DFT results

Crystal, Symmetry, System, Theory, Calculated band gap [eV]
WMoO6, P4/n, "-2.25% uniaxial strain along [100], other dimensions held", HSE06@PBE, 2.45